1. bare Pnma-NiSi(010) (shortest cell edge along b), surface Ni atom (bonded to 4 Si, and to I and Hf of the adsorbate; 0.2 Å above the adsorbate-free surface's top heavy atom) beside reacted HfI4 (split into HfI2 (on Ni and Si), I (on Ni) and I (on Si)), 0.89 nm⁻² coverage: PBEsol ΔSCF on r2SCAN+rVV10 geometries (remark: its lab check passed, but had no case like this; the thin slab distorts; the surface is metastable, as it has a lower form; its calibration, in a metal, may not carry over; other products may be lower) Ni 2p3/2 core-level binding energy (CLBE, Fermi-level reference, aligned to one measured peak) 852.99 eV